Q: What does PBEsol give for rhombohedral ordered CdS₀.₅Te₀.₅ (R3m, no. 160)?
A: The VRH shear modulus G is 15.04 GPa, the polycrystalline Young's modulus (Hill) is 40.91 GPa, the C11 is 73.17 GPa, the C12 is 37.08 GPa, the C13 is 34.52 GPa and the C33 is 80.20 GPa.